Simulation summary

Calculations on interstitial H (H<sub>i</sub>) diffusion in dinickel silicide (No. 62) with RPBE on rescaled r2SCAN geometries (remark: not checked against measurements; reaching this path from the most stable site may cost more) yield a migration barrier for diffusion along [010] (without zero-point energy) of 0.33 eV and a migration barrier for diffusion along [010] (with zero-point energy from r2SCAN) of 0.35 eV.

With PBEsol on rescaled r2SCAN geometries, we obtain for interstitial F (F<sub>i</sub>) diffusion in nickel monosilicide (No. 62) (on the way F takes a site of Si and pushes that atom out) (remark: not checked against measurements) a migration barrier for diffusion along [010] (without zero-point energy) of 0.48 eV and a migration barrier for diffusion along [010] (with zero-point energy from r2SCAN) of 0.44 eV.

With r2SCAN, we obtain for interstitial N (N<sub>i</sub>) diffusion in titanium monosilicide (No. 62) (remark: not checked against measurements) a migration barrier for diffusion along [010] (without zero-point energy) of 0.95 eV and a migration barrier for diffusion along [010] (with zero-point energy) of 0.96 eV.